DFT results

According to DFT (PBEsol), the Cu(Ga) defect in LaGaGe (space group P3m1) (1-in-8 replacement) has a substitution energy of 0.10 eV.

According to PBEsol+DMFT, the neutral V(Ni) defect in Fe4CoPd2Ni (space group P4/mmm) (32-atom supercell) has a largest paramagnetic-state d-shell local moment at long times of 2.619 μ_B and an instantaneous d-shell moment (maximum over sites) of 2.818 μ_B.

According to DFT (PBEsol), a (101) slab of MnFeAl4 (space group P4/mmm) (5.6 Å slab) (remark: doubtful) has an E_vac − EF of 4.31 eV.

According to optB86b-vdW, ScRu2P2 (space group I4/mmm) has a DOS within ~0.2 eV of EF of 0.399 states/eV per atom.

At the DFT-LDA level, LaNiBi (space group F-43m) shows a calculated largest energy gap near the Fermi level of 0.359 eV and a calculated ε(lowest unoccupied) − ε(highest occupied) of 0.359 eV.

At the PET-OMat-S (machine-learned potential) level, Sc2CoSiGe (space group C2/m) shows a VRH shear modulus G of 70.79 GPa, a VRH-averaged elastic modulus E of 175.6 GPa, a ν_VRH of 0.240, a polycrystalline longitudinal sound velocity of 6.431 km/s, a transverse wave speed cT in a polycrystalline solid of 3.761 km/s and a θD^el of 487.1 K.

According to DFT (PBEsol), the Bi(Te) defect in Cs2TeO3 (space group P3) (1-in-6 replacement) has a substitution energy of 2.12 eV.

At the HSE06 hybrid DFT level, the neutral V(Rh) defect in a sheet of RhTeBr (36-atom supercell) shows a calculated largest energy gap near the Fermi level of 0.579 eV and a calculated ε(lowest unoccupied) − ε(highest occupied) of 0.000 eV.

According to DFT-LDA, a neutral Zn vacancy (site 2 of 4) in Mg3Zn8Ga (space group Cm) (36-atom cell, from the pure elements) (remark: doubtful: it includes the strain energy of another functional's geometry) has a formation energy of 0.46 eV.

According to HSE06 hybrid DFT, vanadium replacing silicon in Sn6SiO8 (space group F-43m) (1-in-4 replacement) (remark: doubtful: a missing or small moment may come from starting with too little spin, or none) has a calculated largest energy gap near the Fermi level of 2.103 eV and a calculated ε(lowest unoccupied) − ε(highest occupied) of 0.000 eV.

At the DFT (PBEsol) level, a (100) slab of In3Al2P2As3 (space group Imm2) (4.1 Å slab) shows an electron affinity of 3.73 eV.

At the PBEsol+DMFT level, Ni substituting for S (site 2 of 3) in V5S8 (space group C2/m) (1 in 16) shows a largest paramagnetic-state d-shell local moment at long times of 2.152 μ_B and an instantaneous d-shell moment (maximum over sites) of 2.528 μ_B.